Computed values

Crystal  Symmetry  Functional  Result
Ba6Pt2Au  P-31m  DFT (PBEsol)  elastic constant C33 17.04 GPa; elastic constant C44 4.00 GPa; Poisson's ratio νH in the Hill approximation 0.299; longitudinal sound speed in the polycrystalline material 1.990 km/s; polycrystalline transverse sound velocity 1.064 km/s; θD^el 100.1 K
Mg2ZnCdS3Se  P4/mmm  r2SCAN meta-GGA  elastic constant C33 141.2 GPa; elastic constant C44 48.10 GPa; Poisson's ratio νH in the Hill approximation 0.256; longitudinal sound speed in the polycrystalline material 5.693 km/s; polycrystalline transverse sound velocity 3.262 km/s; θD^el 405.6 K
CsKPdH4 (cesium potassium palladium hydride)  I-4m2  DFT (PBEsol)  elastic constant C33 28.63 GPa; elastic constant C44 5.04 GPa; Poisson's ratio νH in the Hill approximation 0.333; longitudinal sound speed in the polycrystalline material 2.564 km/s; polycrystalline transverse sound velocity 1.283 km/s; θD^el 154.4 K
Mg2Zn2S3Se  P4/mmm  DFT (PBEsol)  elastic constant C33 159.1 GPa; elastic constant C44 50.12 GPa; Poisson's ratio νH in the Hill approximation 0.248; longitudinal sound speed in the polycrystalline material 5.959 km/s; polycrystalline transverse sound velocity 3.449 km/s; θD^el 440.7 K
SrCrNiP2 (strontium chromium nickel phosphide)  I-4m2  r2SCAN meta-GGA  elastic constant C33 104.8 GPa; elastic constant C44 40.14 GPa; Poisson's ratio νH in the Hill approximation 0.257; longitudinal sound speed in the polycrystalline material 5.634 km/s; polycrystalline transverse sound velocity 3.223 km/s; θD^el 412.8 K
Ru-Rh-Ga compound RuRh2Ga3  P-3m1  DFT (PBEsol)  elastic constant C33 349.1 GPa; elastic constant C44 98.07 GPa; Poisson's ratio νH in the Hill approximation 0.306
PtSnMoS6 (platinum tin molybdenum sulfide)  P312  rVV10  elastic constant C33 34.91 GPa; elastic constant C44 8.84 GPa; Poisson's ratio νH in the Hill approximation 0.279
Cs-Cu-Bi compound Cs5CuBi2  R-3m  DFT (PBEsol)  elastic constant C33 32.90 GPa; elastic constant C44 2.27 GPa; Poisson's ratio νH in the Hill approximation 0.352; longitudinal sound speed in the polycrystalline material 1.882 km/s; polycrystalline transverse sound velocity 0.900 km/s; θD^el 85.02 K
TiNb2Ga2  P4/mbm  DFT (PBEsol)  elastic constant C33 260.0 GPa; elastic constant C44 136.3 GPa; Poisson's ratio νH in the Hill approximation 0.238; longitudinal sound speed in the polycrystalline material 6.327 km/s; polycrystalline transverse sound velocity 3.709 km/s; θD^el 483.4 K
Cr-Ir compound CrIr5  P4/mmm  DFT (PBEsol)  elastic constant C33 599.1 GPa; elastic constant C44 259.9 GPa; Poisson's ratio νH in the Hill approximation 0.246; longitudinal sound speed in the polycrystalline material 5.701 km/s; polycrystalline transverse sound velocity 3.308 km/s; θD^el 457.8 K
VMo4Si10 (vanadium molybdenum silicide)  I4/mmm  DFT (PBEsol)  elastic constant C33 501.7 GPa; elastic constant C44 206.7 GPa; Poisson's ratio νH in the Hill approximation 0.171
BaMgCu2Si2 (barium magnesium copper silicide)  P-3m1  DFT (PBEsol)  elastic constant C33 120.9 GPa; elastic constant C44 40.70 GPa; Poisson's ratio νH in the Hill approximation 0.234